DFT results

Task: estimate the r2SCAN+rVV10 with HSE06 band edges result for monoclinic ZrSe3(001) covered by cubic Ge(100).
Answer: valence band offset of the film with respect to the substrate 0.799 eV and conduction band offset of the film with respect to the substrate 0.523 eV

Q: What does r2SCAN+rVV10 with HSE06 band edges give for R-3m RbLaSe2(10-14) on P42/mnm TiO2(100)?
A: The valence band offset of the film with respect to the substrate is 2.12 eV and the conduction band offset of the film with respect to the substrate is 1.62 eV.